Simulation summary

Q: What does r2SCAN + one-dimensional multiphonon theory with HSE06 coupling give for an interstitial Rh atom (Rh_{i}) in monoclinic HfO2 (P2_1/c) (net magnetization 0 μB (q = +1), 1 μB (q = 0)) (remark: one charge is never the lowest (negative U); the host also self-traps holes; such values missed their lab check badly, and real capture can be far faster)?
A: The direct NMP hole capture cross section, 300 K, charge state 0 is 1.8e-24 cm².

Task: estimate the DD-r2SCAN + one-dimensional multiphonon theory with HSE06 coupling result for the Al vacancy (V_{Al}) in sapphire (Al2O3) (net magnetization 1 μB (q = -2), 0 μB (q = -3)) (remark: from an extrapolated curve; near or past the s-wave limit, so it only shows fast capture; depends on where the coupling is taken; such values missed their lab check badly, and real capture can be far faster).
Answer: direct NMP hole capture cross section, 300 K, charge state -3 1.3e-15 cm²

Q: What does r2SCAN + one-dimensional multiphonon theory with HSE06 coupling give for a vacancy–Y defect pair (V_{Al}–Y_{Al}) in AlN (spin-polarized, total moment 1 μB at charge state -2 and 0 μB at charge state -3, not the lowest-energy structure but a metastable one at charge state -2) (remark: the carrier changes its orbital on the way; from an extrapolated curve; other routes probably dominate; such values missed their lab check badly, and real capture can be far faster)?
A: The direct NMP hole capture cross section, 300 K, charge state -3 is 7.8e-21 cm².

Q: What does HSE06 + one-dimensional multiphonon theory give for a H–vacancy defect pair (H_{i}–V_{O}) in ZnGaInO4 (P2/m) (cation-ordered model, O sublattice site surrounded by 3 In + 1 Zn at 2.12 Å on average, spin moment 1 μB at charge +2 and 0 μB at charge +1, higher-energy local minimum at charge +1) (remark: one charge is never the lowest (negative U); the pair isn't bound at some charges; one vibration describes it poorly; near or past the s-wave limit, so it only shows fast capture; such values missed their lab check badly, and real capture can be far faster)?
A: The electron capture cross section by direct multiphonon emission at 300 K for the defect in charge state +2 is 1.4e-11 cm², the electron capture cross section by direct multiphonon emission at 150 K for the defect in charge state +2 is 3.2e-11 cm², the electron capture cross section by direct multiphonon emission at 450 K for the defect in charge state +2 is 8.6e-12 cm², the direct multiphonon rate coefficient for electron capture at T = 300 K into the defect with initial charge q = +2 is 0.00034 cm³/s and the apparent activation energy for thermally activated electron capture, from σ_n(T) near 300 K, capture at charge +2 is -0.03 eV.